formula & case & functional & remark & result \\
\hline
SiCl3CH3_ads → SiCl2CH3_ads + Cl_ads on silicon-terminated Mo3Si(110) & - & optB88-vdW//rev-vdW-DF2 & not checked against measurements & reaction energy for separately adsorbed reactants and products -0.82 eV \\
clean Ru(0001) & reaction Ru(tmm)(CO)3 → Ru(tmm)(CO)2* + CO* (Ru(tmm)(CO)3 = tricarbonyl(trimethylenemethane)ruthenium) at a full inhibitor layer of bis(dimethylamino)dimethylsilane (bound by SiMe2(NMe2)2 → SiC6H17N2* + ½ H2; 1.9 per nm²), less one molecule per cell,, lateral cell area: 1.57 nm² & optB88-vdW//r2SCAN+rVV10 & not checked against measurements & adsorbed-product state energy with respect to the isolated reactants -2.75 eV \\
CH3CH(a) → CH2CH(a) + H(a) on the Ir(111) facet & - & rev-vdW-DF2 & not checked against measurements & reaction energy for separately adsorbed reactants and products -0.32 eV \\
reaction AlH(iPr-amd)* → AlH* + iPr-amd* on Al/Co-terminated CoAl(110) & iPr-amd: N,N'-diisopropylacetamidinate & rev-vdW-DF2 & this method puts whole depositions too far uphill & reaction energy for separately adsorbed reactants and products 1.10 eV \\
reaction SiBr2Cl* → SiBrCl* + Br* on Si-terminated ZrSi2(021) (axes c < a < b) & - & RPBE//rev-vdW-DF2 & not checked against measurements & reaction energy for separately adsorbed reactants and products -0.78 eV \\
reaction Al(EtCp)(CH3)* → Al(CH3)* + (EtCp)* on Al/Ir-terminated IrAl(110) & - & optB88-vdW//rev-vdW-DF2 & this method puts whole depositions too far uphill & reaction energy for separately adsorbed reactants and products -0.04 eV \\
elementary step cyclo[C(CH2)CHCHCHCH]* + O* -> cyclo[C(CH2)CCHCHCH]* + OH* on the Pt(111) surface & - & r2SCAN+rVV10//rev-vdW-DF2 & not checked against measurements & reaction energy for separately adsorbed reactants and products 0.87 eV \\
Ta(C2H4)F4(ads) → TaF4(ads) + C2H4(ads) on Al3Ta(110) with Al termination & - & rev-vdW-DF2 & this method puts whole depositions too far uphill & reaction energy for separately adsorbed reactants and products 0.40 eV \\
cleavage of oxygen from surface-bound MoOI4, with MoI4 and O both staying adsorbed, on tetragonal MoSi2(112) terminated by silicon & - & optB88-vdW//rev-vdW-DF2 & this method puts whole depositions too far uphill; the surface itself rearranges & reaction energy for separately adsorbed reactants and products -0.21 eV \\
OH-terminated amorphous SiO2 (4.1 OH nm⁻²) & reaction O-H* + HfCp2Cl2 → O-Hf(C5H5)2Cl* + HCl (HfCp2Cl2 = dichlorobis(cyclopentadienyl)hafnium) at a full inhibitor layer of (dimethylamino)trimethylsilane (bound by SiMe3(NMe2) + H* → SiC3H9* + C2H7N; 2.8 per nm²), lateral cell area: 1.45 nm² & rev-vdW-DF2//r2SCAN+rVV10 & not checked against measurements; one patch of a glass that a learned potential made; the slab has a lower form & adsorbed-product state energy with respect to the isolated reactants 2.50 eV; overall reaction energy, separated reactants to separated products 2.36 eV \\
a-Y2Si2O7 & reaction Y-O + HF → Y-F + H-O of one molecule with one Y-O bond, one representative bond of length 2.19 Å between the attacked Y (bound to 7 O) and the departing O (bound to 1 Si and 2 Y, at 97° and 123° to the bond) & rev-vdW-DF2 on r2SCAN+rVV10 geometries & the same calculation in r2SCAN+rVV10 missed its lab check on reaction energies; a learned potential made the glass; other bonds change too; the search is unsure in glasses with a metal; the molecule falls apart with no barrier; the attacked bond doesn't fully break & ΔE_rxn (vs. free molecule + empty glass, negative = favourable) -0.45 eV \\
the reaction CH2CCH* + O* → CHCCH* + OH* on W(110) & - & r2SCAN+rVV10//rev-vdW-DF2 & not checked against measurements & reaction energy for separately adsorbed reactants and products 1.03 eV \\
HCO(a) → CH(a) + O(a) on the Mo(321) facet & - & RPBE//rev-vdW-DF2 & not checked against measurements & reaction energy for separately adsorbed reactants and products -1.45 eV \\
clean GaN(10-10) & etch step SF4(g) → F (on 1 Ga) + SF3 (on 1 Ga and 1 N) (SF4 breaking its S-F bond), periodic slab with a lateral area of 0.99 nm² & HSE06-D3(BJ)//r2SCAN+rVV10 & not checked against measurements & reaction energy from separated reactants to product -2.22 eV \\
SiH2Cl2_ads → SiH2Cl_ads + Cl_ads on silicon-terminated TaSi2(10-12) & - & r2SCAN+rVV10//rev-vdW-DF2 & not checked against measurements & reaction energy for separately adsorbed reactants and products -0.75 eV \\
CH3NH* → CH3* + NH* on Al/Rh-terminated RhAl(110) & - & RPBE//rev-vdW-DF2 & not checked against measurements & reaction energy for separately adsorbed reactants and products 0.05 eV \\